Formula, Space group, Case, Method, "Calculated direct gap E_g,dir [eV]"
Sb₂S₂Te, "R-3m, #166", +0.75% biaxial strain in the (0001) plane, rev-vdW-DF2, 0.709